Q: What does r2SCAN give for rhombohedral GaAu2NiSc4 (space group #166)?
A: The density ρ is 7.934 g cm⁻³, the average nearest-neighbor distance is 2.814 Å, the lattice constant a is 4.712 Å, the c-axis lattice parameter is 22.93 Å and the average Ni-site bond length (8 nearest neighbors) is 2.827 Å.

Q: What does PBEsol give for orthorhombic ZnCdS2 (space group #38)?
A: The mean atomic volume is 19.3 Å³/atom.

Q: What does HSEsol give for rhombohedral CoBa2B2O6 (space group #166) ((0001)-plane biaxial strain: +3.6%, cell clamped out of plane)?
A: The magnetic moment is 0.27 μB per atom.

Q: What does PBEsol give for monoclinic LuAlLa2O6 (space group #6)?
A: The electron effective mass is 0.53 m_e.

Q: What does PBEsol give for tetragonal Co2ZrGe3 (space group #139)?
A: The mean atomic volume is 14.9 Å³/atom.

Q: What does HSE06 give for orthorhombic WFeO4Cl (space group #59) (up-down-up-down spin configuration)?
A: The magnetic moment is 0.00 μB per atom.

Q: What does r2SCAN give for tetragonal CoZrGe2 (space group #129)?
A: The mean atomic volume is 16.0 Å³/atom.

Task: estimate the DD-r2SCANH result for monoclinic In2Si2O7 (space group #14) (same cell size and shape as Y2Si2O7).
Answer: theoretical band gap 5.22 eV

Q: What does HSE06 give for tetragonal AlGaMg6 (space group #123)?
A: The mean density of states in a window of roughly ±0.2 eV centred on EF is 0.348 states/eV per atom.

Q: What does PBEsol give for monoclinic Ta2W6Cr3 (space group #12)?
A: The enthalpy of formation is 0.06 eV per atom.

Task: estimate the PBEsol result for tetragonal Ni4CoMn3 (space group #123) (-1.5% equibiaxial strain in (001)).
Answer: mean atomic volume 10.3 Å³/atom

Q: What does r2SCAN give for orthorhombic Co2IrNb (space group #38) (+2% uniaxial deformation along [010])?
A: The mean density of states in a window of roughly ±0.2 eV centred on EF is 0.766 states/eV per atom, the energy relative to the unstrained structure is 5.611 meV atom⁻¹ and the σ (uniaxial, tension positive) is 6.929 GPa.